Simulation summary

Task: estimate the PET-OMat-S (machine-learned potential) result for Hf3AgGa2 (space group P4/mmm).
Answer: lowest optical phonon at the zone centre (negative if imaginary) 60.16 cm⁻¹